Computed values

r2SCAN+rVV10 with HSE06 band edges run on 2H-molybdenum(IV) selenide, Mo-site Ta (Ta_Mo), each chemical potential set to the energy per atom of the pure element (remark: not checked against measurements) finished: defect formation energy E^f for a mid-gap Fermi level = -0.89 eV, lowest-formation-energy charge state at midgap = -1 e
hybrid DFT (HSE06) run on alpha-Si3N4 in P31c, Br on N's site, on the 6c site with 3 Si neighbours at a mean 1.73 Å, with the pure elements as reservoirs (remark: not checked against measurements) finished: defect formation energy E^f for a mid-gap Fermi level = 7.61 eV, lowest-formation-energy charge state at midgap = 0.00 e, charge-state +2 formation energy (EF at the VB maximum) = 1.65 eV, charge-state 0 formation energy (EF at the VB maximum) = 7.61 eV, charge-state -1 formation energy (EF at the VB maximum) = 11.28 eV, charge-state -2 formation energy (EF at the VB maximum) = 15.10 eV
hybrid DFT (HSE06) run on anatase (titania), Ag interstitial (Ag_i), each chemical potential set to the energy per atom of the pure element (remark: a lower state may be missing; not checked against measurements) finished: defect formation energy E^f for a mid-gap Fermi level = 1.75 eV, lowest-formation-energy charge state at midgap = 2 e, charge-state +3 formation energy (EF at the VB maximum) = -3.67 eV, charge-state +2 formation energy (EF at the VB maximum) = -1.93 eV, charge-state +1 formation energy (EF at the VB maximum) = 0.08 eV
r2SCAN with HSE06 band edges run on InAl7N8 in Cm, Nb on In's site, an ordered alloy, with the pure elements as reservoirs (remark: not checked against measurements) finished: defect formation energy E^f for a mid-gap Fermi level = -1.61 eV, lowest-formation-energy charge state at midgap = 2 e
r2SCAN with HSE06 band edges run on monoclinic HfO2 in P21/c, interstitial Co, with the pure elements as reservoirs (remark: a lower state may be missing; not checked against measurements) finished: defect formation energy E^f for a mid-gap Fermi level = 2.23 eV, lowest-formation-energy charge state at midgap = 2 e
hybrid DFT (HSE06) run on 4H-SiC in P63mc, Mn on Si's site, on the 2a site with 4 C neighbours at a mean 1.88 Å, with the pure elements as reservoirs (remark: a hybrid suits this metal reservoir poorly; not checked against measurements) finished: defect formation energy E^f for a mid-gap Fermi level = 3.12 eV, lowest-formation-energy charge state at midgap = -1 e, charge-state +1 formation energy (EF at the VB maximum) = 2.14 eV, charge-state 0 formation energy (EF at the VB maximum) = 3.19 eV, charge-state -1 formation energy (EF at the VB maximum) = 4.69 eV, charge-state -2 formation energy (EF at the VB maximum) = 6.79 eV
hybrid DFT (HSE06) run on magnesia (MgO) in Fm-3m, Mg-site Cu (Cu_Mg), each chemical potential set to the energy per atom of the pure element (remark: not checked against measurements) finished: defect formation energy E^f for a mid-gap Fermi level = 4.56 eV, lowest-formation-energy charge state at midgap = 0.00 e, charge-state +1 formation energy (EF at the VB maximum) = 3.20 eV, charge-state 0 formation energy (EF at the VB maximum) = 4.56 eV, charge-state -1 formation energy (EF at the VB maximum) = 8.39 eV
r2SCAN with HSE06 band edges run on rhombohedral YOF in R-3m, Gd on Y's site, with the pure elements as reservoirs (remark: the guest's 4f shell is frozen; not checked against measurements) finished: defect formation energy E^f for a mid-gap Fermi level = 0.23 eV, lowest-formation-energy charge state at midgap = 0.00 e
hybrid DFT (HSE06) run on zinc-blende indium(III) arsenide in F-43m, In-site Fe (Fe_In), each chemical potential set to the energy per atom of the pure element (remark: a hybrid suits this metal reservoir poorly; not checked against measurements) finished: defect formation energy E^f for a mid-gap Fermi level = 1.08 eV, lowest-formation-energy charge state at midgap = 0.00 e, charge-state 0 formation energy (EF at the VB maximum) = 1.08 eV, charge-state -1 formation energy (EF at the VB maximum) = 1.37 eV
r2SCAN with HSE06 band edges run on zinc-blende GaAs in F-43m, O on As's site, with the pure elements as reservoirs (remark: not checked against measurements) finished: defect formation energy E^f for a mid-gap Fermi level = -0.29 eV, lowest-formation-energy charge state at midgap = 1 e
hybrid DFT (HSE06) run on zinc-blende GeSi, P interstitial (P_i), each chemical potential set to the energy per atom of the pure element (remark: a lower state may be missing; not checked against measurements) finished: defect formation energy E^f for a mid-gap Fermi level = 3.54 eV, lowest-formation-energy charge state at midgap = 0.00 e, charge-state +1 formation energy (EF at the VB maximum) = 3.13 eV, charge-state 0 formation energy (EF at the VB maximum) = 3.54 eV, charge-state -1 formation energy (EF at the VB maximum) = 4.22 eV
r2SCAN+rVV10 with HSE06 band edges run on rhombohedral molybdenum(IV) sulfide, Mo-site B (B_Mo), each chemical potential set to the energy per atom of the pure element (remark: not checked against measurements) finished: defect formation energy E^f for a mid-gap Fermi level = 5.01 eV, lowest-formation-energy charge state at midgap = -1 e